According to LAK with a full core hole on r2SCAN geometries, an O atom (neighbours Zn at 1.97 Å (which has 4 O), In at 2.10 Å (6 O), In at 2.19 Å (4 O), In at 2.42 Å (7 O); 3.58 Å from the defect) at an O vacancy (charge 0; the missing O was bonded to 3 In and 1 Ga; nearest metals In at 1.9 Å, In at 2.1 Å, In at 2.3 Å, Ga at 2.9 Å and Zn at 3.3 Å) in a-InGaZnO (In:Ga:Zn = 3:1:2) (1 eV broadening, energy scale calibrated to ZnO's measured peak) (remark: such values missed their lab check; a learned potential made the glass) has an onset of the O K-edge absorption (where the cross-section reaches 0.25 Mb) of 531.20 eV, a centroid of the O K-edge absorption (over 528 to 548 eV) of 538.38 eV, a peak energy of the O K-edge absorption (1st of 4 peaks) of 533.6 eV, a peak energy of the O K-edge absorption (2nd of 4 peaks) of 536.9 eV, a peak energy of the O K-edge absorption (3rd of 4 peaks) of 541.9 eV and a peak energy of the O K-edge absorption (4th of 4 peaks) of 547.2 eV. According to LDA, untwisted (0°) bilayer GeI2 in the AbC BcA registry (sites lettered from the bottom, anions in capitals) (remark: not checked against measurements) has an energy relative to AbC AbC stacking of 9.06 meV per unit cell, an interlayer spacing between the facing atomic planes of 3.276 Å, an interlayer shear mode of rigid layers of 11.9 cm-1 and an interlayer breathing mode of rigid layers of 26.3 cm-1. At the HSE06 level, boron-site beryllium complexed with boron-site beryllium (Be_{B}–Be_{B}) in h-BN (at the measured lattice, charge 0, spin 1, about C1 symmetry, nucleus: N with 2 B at 1.42 to 1.43 Å and 1 Be at 1.60 Å, 2.54 Å from the atom with the most spin) shows a net p spin on the atom (in its PAW sphere) of 0.109 electrons. At the r2SCAN + a Boltzmann size-effect model level, YCoSi2 (Cmcm) ((110) top surface, current along [001], single crystal with fully diffuse surfaces) (remark: not checked against measurements; its bulk resistivity comes from a calculation that missed its lab check) shows a thin-film resistivity at 295 K (5 nm thick) of 22.8 μΩ cm, a thin-film resistivity at 295 K (10 nm thick) of 19.4 μΩ cm and a thin-film resistivity at 295 K (20 nm thick) of 17.5 μΩ cm. According to PBEsol, random substitution of tungsten by tin in W (Im-3m) (3.0 per 100 lattice sites) has a root-mean-square displacement of the atoms from their lattice sites of 0.03 Å and a largest principal strain against the perfect crystal at equal volume (in any cell, uncertain by up to 2 points) of 0.1 %. At the r2SCAN molecular dynamics level, one impact of a neutral 25 eV Xe atom on bare monoclinic HfO2(-111) (incident along the normal, on a line that passes 0.80 Å from O 1.2 Å below the top and 1.59 Å from Hf 1.2 Å below the top, slab at 0 K, depths below the host's highest atom, negative above it) (remark: one trajectory, not a mean) shows a kinetic energy of the projectile (at 60.2 fs) of 7.96 eV, a kinetic energy of the projectile (at 80.1 fs) of 3.93 eV, a kinetic energy of the projectile (at 163.8 fs) of 2.27 eV, a kinetic energy of the projectile (at 220.8 fs) of 3.79 eV, a kinetic energy of the projectile (at 247.8 fs) of 3.99 eV and a kinetic energy of the projectile (at 301.6 fs) of 4.01 eV. At the binary-encounter-Bethe (BEB) theory on G0W0 levels//ωB97X-D3(BJ) level, gaseous OCH3 (name: methoxy radical) (remark: not checked against measurements) shows an electron energy at the peak of the ionization cross section of 86 eV. At the r2SCAN on HSE06 geometries level, aluminum-site osmium (Os_{Al}) in wurtzite AlN (P6_3mc) (charge +3, spin 1, about C3v symmetry, nucleus: Os with 4 N at 1.86 to 1.90 Å, part of the defect and with the most spin) (remark: transition-metal guests' couplings missed their lab check; the orbital term is left out, and may be large; the isotropic part lacks core polarization; in a test radical the isotropic part was over 25% off the all-electron value) shows an axial ¹⁸⁹Os hyperfine coupling b (A∥ = a + 2b) of 13.3 MHz. At the r2SCAN level, InGaZnO4 (space group R3m) doped with 1.4×10²¹ cm⁻³ Te on 11.1% of the In sites (crystal with Ga and Zn in separate layers, periodic array of neutral dopants, at the undoped r2SCAN lattice, site symmetry m, no spin-orbit coupling) (remark: not checked against measurements; another form is close in energy, and other methods may prefer it) shows a dopant scattering potential for electrons (rms matrix element times cell volume, between states 0.73 Å⁻¹ apart and 1.51 eV from the band edge) of 110 eV Å³. According to HISS + transition-state theory with r2SCAN prefactors, interstitial N2 in a-InGaZnO4 (mean over sites beside voids) (remark: a learned potential made the glass; not checked against measurements; a lower hop is often missed; one hop doesn't show how mobile it is) has a log10 of the lowest-barrier hop's rate per second (charge 0, N2 moves to another place, at 100 °C) of -11.5, a log10 of the lowest-barrier hop's rate per second (charge 0, N2 moves to another place, at 250 °C) of -4.7 and a log10 of the lowest-barrier hop's rate per second (charge 0, N2 moves to another place, at 400 °C) of -1.0. According to r2SCAN, I migration by the interstitial mechanism in TaC (Fm-3m) (at rest I takes a site of C and pushes that atom out, at the highest saddle for diffusion in three dimensions, I next to 4 C and 4 Ta) (remark: rough, from a coarse k-mesh) has a relaxation volume of 36.3 Å³. At the r2SCAN with a full core hole level, an O atom (neighbours Ga at 1.86 Å (which has 4 O), Ga at 1.91 Å (3 O), Zn at 1.99 Å (4 O); 2.02 Å from the defect) at an O vacancy (charge 0; the missing O was bonded to 1 Ga and 3 Zn; nearest metals Ga at 1.4 Å, Zn at 2.0 Å, Zn at 2.4 Å, Zn at 2.5 Å and Ga at 3.4 Å) in amorphous GaZnO_x (Ga/Zn = 1/2) (remark: such values missed their lab check; a learned potential made the glass; includes a lasting rearrangement of the glass) shows a shift of the onset of the O K-edge absorption (relative to the same atom without the defect) of -0.65 eV and a shift of the centroid of the O K-edge absorption (relative to the same atom without the defect) of -0.27 eV. According to r2SCAN ΔSCF on r2SCAN+rVV10 geometries, a C atom (in C3NiO3; bonded to O and Ni; one of 3 alike) of the adsorbed product of the step Ni(CO)4 → Ni(CO)3* + CO on α-cristobalite SiO2(101) with 4.9 single silanols per nm² (coverage 0.61 per nm²) (remark: its lab check passed, but had no case like this; the product may have lower forms; less sure, as electrons probably drifted into a level that the hole pulls down) has a core-level C 1s binding energy (from the vacuum level of the adsorbate-free surface, calibrated to one measured line) of 292.90 eV. According to PBE0-D3(BJ) on r2SCAN+rVV10 geometries, the reaction S-S + HCl → S-Cl + H-S of one molecule with one S-S bond in amorphous GeS2 (at one 2.05 Å bond picked for a low transition state, with the attacked S bonded to 1 S and 1 Ge, and the leaving S to 1 S and 1 Ge at an angle of 100° to the bond) (remark: a learned potential made the glass; the attacked bond doesn't fully break) has a theoretical gap of the cell at Γ (in the product) of 3.19 eV. According to binary-encounter-Bethe (BEB) theory on Hartree-Fock orbitals with an ωB97M-V threshold, gaseous NbCl5(NCMe) (name: (acetonitrile)pentachloroniobium) (remark: not checked against measurements) has a total electron-impact ionization cross section at 12 eV of 0.247 Å², a total electron-impact ionization cross section at 15 eV of 2.71 Å², a total electron-impact ionization cross section at 20 eV of 8.59 Å², a total electron-impact ionization cross section at 30 eV of 16.7 Å², a total electron-impact ionization cross section at 50 eV of 23.4 Å² and a total electron-impact ionization cross section at 70 eV of 24.8 Å². At the HSE06 level, gallium-site lithium complexed with the oxygen vacancy (Li_{Ga}–V_{O}) in monoclinic Ga2O3 (on the O site with 3 Ga neighbours at a mean 1.91 Å and the Ga site with 6 O neighbours at a mean 2.00 Å, net spin 1 μB at charge -1 and 0 μB at charge -2, in a metastable form at charge -2) (remark: one charge is never the lowest (negative U)) shows a mass-weighted displacement ΔQ between the charge states (-1/-2) of 5.77 amu^½ Å and a largest displacement of an atom between the charge states (-1/-2) of 0.59 Å. According to PBEsol, the band of the Mo-Cl stretch of Cl bonded to Mo and Ti (mixed with the motion of the slab's own bonds; 2 modes per cell) at the reacting site after the step MoO2Cl2 → MoO2Cl* + Cl* on bare TiN(100) surface (1.2 nm² cell) (remark: not checked against measurements; the product may have lower forms; less sure, as it couples to atoms that were held) has an infrared intensity (per cell, field normal to the surface) of 20 km/mol. At the r2SCAN on r2SCAN+rVV10 geometries level, the reaction Sn-O + H2O → Sn-OH + H-O of one molecule with one Sn-O bond in amorphous phase of ZnSnO3 (at one 2.13 Å bond picked as typical, with the attacked Sn bonded to 6 O, and the leaving O to 1 Zn and 2 Sn at angles of 102° and 134° to the bond) (remark: the same calculation in r2SCAN+rVV10 missed its lab check on reaction energies; a learned potential made the glass; other bonds change too; the search is unsure in glasses with a metal; the molecule falls apart with no barrier; the attacked bond doesn't fully break) shows a reaction energy (from the free gas and the empty glass, negative if favourable) of 1.41 eV. At the ωB97M-V//ωB97X-D3(BJ) level, the gas-phase dissociative ionization e⁻ + TeMe(OtBu) → TeMe⁺ + OtBu + 2 e⁻ (remark: not checked against measurements) shows a thermochemical threshold energy at 0 K of 10.52 eV. At the r2SCAN on HSE06 geometries level, substitutional gold complexed with iron in an interstitial position (Au_{Si}–Fe_{i}) in diamond cubic Si (Fd-3m) (charge 0, spin 3/2, about Cs symmetry, nucleus: Si with 4 Si at 2.35 to 2.41 Å and 1 Fe at 2.64 Å, 2.64 Å from the atom with the most spin) shows a net spin on the atom (in its Voronoi cell) of 0.011 electrons. According to harmonic transition-state theory on optB88-vdW//rev-vdW-DF2, SiH3SiH2SiH2* dissociation into SiH2SiH2* + SiH3* on ScSi(010) with a mixed Sc/Si termination (c < a < b) (remark: the same calculation in rev-vdW-DF2 missed its lab check on barriers; an adsorbate has partly split) has a log10 of the forward rate constant in s⁻¹ (200 °C) of 8.1, a log10 of the forward rate constant in s⁻¹ (300 °C) of 8.8 and a log10 of the forward rate constant in s⁻¹ (400 °C) of 9.4. At the RPBE on rescaled r2SCAN geometries level, a freestanding 0.59-nm-diameter nanowire oriented along the [111] direction of molybdenum silicide (Mo3Si) (Pm-3n) (16 atoms per repeat, as Mo12Si4) (remark: functionals differ widely on its moments) shows a density of states at the Fermi level (broadened, with the Fermi level inside its gap) of 0.343 states/(eV atom). According to r2SCAN, a (11-20)-oriented surface of zirconium boride (ZrB2) (P6/mmm) (AlB2-type structure, 15.8 Å slab, with a stepped cut in a cell of 5.49 × 7.10 Å, on one of the slab's two faces, for the B atom 0.05 Å below the outermost atom) has a Bader charge of -0.98 e and a shortest B-B distance of 1.78 Å. According to r2SCAN, ZnS (wurtzite), Cd content 25% of cation sites (stress-free, one quasi-random Zn36Cd12S48 cell, lowest unconstrained path found for polarization reversal in 48 formula units) (remark: not checked against measurements) has a switching barrier of 74.7 meV per formula unit. At the r2SCAN+rVV10 level, the etch step (*N)2SiF2 + HF(g) + H2O(g) → (*N)SiF3 + *NH + H2O(g) (HF breaking the Si-N back bond, with H2O as the proton's relay; once the site has reacted with 1 HF) on (10-10) surface of β-Si3N4 terminated by NH2 (4.5 nm⁻²) and NH (4.5 nm⁻²) (1.32 nm² cell) (remark: this method missed its lab check on barriers; a lower path may exist) shows an activation barrier (from the adsorbed state) of 2.15 eV, a transition-state energy (relative to the separated reactants) of 0.60 eV and a reverse barrier (from the adsorbed products) of 2.36 eV. At the RPBE on rescaled r2SCAN geometries level, osmium silicide (OsSi) (Pm-3m) (remark: not checked against measurements) shows a bulk ballistic conductance per area at 300 K (along [111]) of 0.495 ×10¹⁵ S/m². According to LAK on r2SCAN geometries, an O atom (of a hydroxyl; neighbours In at 2.22 Å (which has 6 O), In at 2.26 Å (6 O), Zn at 2.29 Å (5 O); H at 0.973 Å; 0.97 Å from the defect) at interstitial H (charge +1; as a hydroxyl; nearest metals Zn at 2.3 Å, Zn at 2.5 Å, In at 2.7 Å, In at 2.7 Å and In at 2.7 Å) in amorphous InZnO_x (In/Zn = 1/2) (remark: such values missed their lab check; a learned potential made the glass) has a quadrupole coupling C_Q of ¹⁷O of -6.50 MHz and a field-gradient asymmetry η of 0.66. At the r2SCAN level, vacancy-mediated potassium diffusion in Au-Al compound AuAl2 (Fm-3m) (on Al's site, paired with a vacancy of Al) (remark: not checked against measurements; activation energies built on it missed their lab check) shows a migration barrier (in all three dimensions) of 1.22 eV. According to binary-encounter-Bethe (BEB) theory on G0W0 levels//ωB97X-D3(BJ), gaseous CF3CHF (name: 1,2,2,2-tetrafluoroethyl radical) (remark: not checked against measurements) has a total electron-impact ionization cross section at 100 eV of 8.09 Å², a total electron-impact ionization cross section at 200 eV of 7.44 Å², a total electron-impact ionization cross section at 500 eV of 4.93 Å² and a total electron-impact ionization cross section at 1000 eV of 3.14 Å². According to ωB97M-V/SMD//B3LYP-D4, the Si(GeH3)(OH)F-GeH3 + HO2⁻ reaction in aqueous solution (Si–Ge bond oxidation, SiGe cluster model) (3 further explicit waters, etchant at 1 mol/L, multistep oxidation) (remark: this method missed its lab check; ωB97M-V's barriers for Ge and SiGe are far above those from measured etch rates) has a gas-phase electronic part of the Gibbs energy barrier at 25 °C of 77.3 kJ/mol, a continuum solvation part of the Gibbs energy barrier at 25 °C of -23.0 kJ/mol, a zero-point part of the Gibbs energy barrier at 25 °C of -8.3 kJ/mol, a thermal enthalpy part of the Gibbs energy barrier at 25 °C of 0.9 kJ/mol and an entropic (-TΔS) part of the Gibbs energy barrier at 25 °C of -0.8 kJ/mol. At the PBEsol level, Fe (Im-3m) (in shear on (110) along [001], other stresses relaxed) (remark: not checked against measurements; approximate; only a few wavevectors were tested) shows a true stress at the first instability (an elastic one) of 19.0 GPa and an engineering shear strain at the first instability of 22.6 %. According to HSE06 on r2SCAN geometries, In2O3 (Ia-3) with Re on 3.12% of the In sites (9.5×10²⁰ cm⁻³) (periodic array of neutral dopants, site beside 6 O, at the undoped r2SCAN lattice, site symmetry -3, no spin-orbit coupling) (remark: this method missed its lab check) has a theoretical change in the band gap (undoped host with as many electrons in jellium) of -0.108 eV, a rise of the absorption edge (undoped host with as many electrons in jellium) of 1.134 eV, an optical effective mass (undoped host with as many electrons in jellium) of 0.368 m_e and a unscreened plasma energy (undoped host with as many electrons in jellium) of 1.89 eV.